First-principles data

Fr<sub>2</sub>PdH<sub>6</sub> (Fm-3m, cubic); PET-MAD-S 1.6 (machine-learned potential); polycrystalline longitudinal sound velocity: 1.805 km/s; polycrystalline shear wave velocity: 0.963 km/s; elastic Debye temperature θ<sub>D</sub>: 111.6 K